DFT results

When a vanadium-for-Zn substitution in B4 zinc oxide (charge +2, spin 1/2, about Cs symmetry, nucleus: Zn with 4 O at 1.93 to 2.11 Å, 3.27 Å from the atom with the most spin, mean of 2 alike) is calculated with r²SCAN on HSE06 geometries, the eQV_zz/h (⁶⁷Zn) is 25.4 MHz and the site spin magnetisation (Voronoi-cell integration) is 0.003 electrons.